First-principles data

Within rev-vdW-DF2, the reaction C2H6* → 2 CH3* on Rh(111) (remark: not checked against measurements) is found to have a Δ<sub>r</sub>E for separately adsorbed species of 0.23 eV. Within HSE06 ΔSCF, an O atom (bonded to 1 Al at 1.80 Å and 2 Hf at 2.00 to 2.28 Å; 4.4 Å from the defect's centre; 1.4 Å into the amorphous HfO2 from the interface) at an O vacancy (charge +2; 1.0 Å into the amorphous Al2O3 from the interface) in a stack of bilayer of a-HfO<sub>2</sub> on top of a-Al<sub>2</sub>O<sub>3</sub> (remark: atoms' shifts narrowly missed their lab check; one small model of the interface; includes a wider rearrangement of the stack) is found to have a ΔE<sub>B</sub>(O 1s) referenced to the average line position inside the a-HfO<sub>2</sub> layer without the defect of 0.50 eV. AgMo6S8 (R-3) (r2SCAN structure) was studied in r²SCAN+SOC + Boltzmann transport with a constant relaxation time (remark: the same calculation in r2SCAN missed its lab check on Hall coefficients for a constant mean free path), where its weak-field ordinary Hall coefficient at 295 K with the magnetic field along the a axis equals -2.39 ×10⁻¹⁰ m³/C, its low-field ordinary R<sub>H</sub> (295 K, H ∥ c) equals -1.29 ×10⁻¹⁰ m³/C and its low-field ordinary Hall constant at 295 K, averaged over field directions (positive if hole-like) equals -2.02 ×10⁻¹⁰ m³/C. Within HSE06 + Boltzmann transport with a constant mean free path, PdP3 (Im-3) (r2SCAN structure) (remark: not checked against measurements) is found to have a Δρ<sub>⊥</sub>/ρ<sub>0</sub> (orbital, averaged over three axes, Bλ = 100 T·nm) of 3.6 %, a Δρ<sub>⊥</sub>/ρ<sub>0</sub> (orbital, averaged over three axes, Bλ = 1000 T·nm) of 77 %, an orbital LMR at B × MFP = 100 T nm (mean of three axes) of 2.2 % and an orbital LMR at B × MFP = 1000 T nm (mean of three axes) of 33 %.